compound  case  theory  remark  log10[k(250 °C)/s⁻¹] for the adsorbed precursor state reacting  log10 of the rate constant of the reverse reaction in s⁻¹ at 250 °C
OH-terminated amorphous HfO₂ (6.7 OH nm⁻²)  reaction Hf(NMe2)4 → HfC8H24N4(H)* (in which the surface's O-H bond parts, with what it took from the surface in brackets; Hf(NMe2)4 = tetrakis(dimethylamido)hafnium) at a full inhibitor layer of hexanethiol (bound by HexSH + OH* → C6H13S* + H2O; 4.2 per nm²), less one molecule per cell,, 1.19 nm² supercell, gas pressure 10 Pa  transition-state theory on optB88-vdW//r²SCAN+rVV10  not checked against measurements; from a constrained structure, not a true saddle; one patch of a glass that a learned potential made; the reference layer relaxed to a lower form; the top may be a constrained point on the way into the layer; with estimated vibrations  7.6  11.5